rhombohedral lithium scandium niobium oxide LiSc2NbO6 [R3], titanium dopant on a niobium site, site fraction 1/4 / PBEsol+U / total spin magnetic moment of the cell 1 μ_B
monoclinic ordered PdSe0.5S1.5 [P21] / hybrid DFT (HSE06) / mean density of states in a window of roughly ±0.4 eV centred on E_F 0.018 states/eV per atom
Fe3Co2Ni3 [P4mm] / EAM (force field) (remark: without LO-TO splitting) / ω_max(Γ) 309 cm^-1
hexagonal LaZnIn intermetallic [P63mc], silver dopant on an indium site, site fraction 1/8 / hybrid DFT (HSE06) / energy of substitution 1.2 eV
linzhiite (iron disilicide), (101) surface, 11.9 Å slab / DFT-LDA (remark: doubtful: it includes the strain energy of another functional's geometry) / surface energy per unit area 1.9 J m⁻²
monoclinic GaSr2SiN [P21/m] / hybrid DFT (HSE06) / computed band gap 0.6 eV
tetragonal RhAl5 intermetallic [I4/mcm], neutral aluminum vacancy (2-fold site), Al-rich environment, 48 atoms per supercell / DFT-LDA (remark: doubtful: it includes the strain energy of another functional's geometry) / defect formation enthalpy ΔH_f 1.8 eV
rhombohedral cadmium tin selenide CdSn3Se4 [R-3m], neutral selenium on the tin site (site 2 of 2), 32-atom supercell, referenced to the pure elements / DFT-LDA (remark: doubtful: it includes the strain energy of another functional's geometry) / defect formation enthalpy ΔH_f 2.0 eV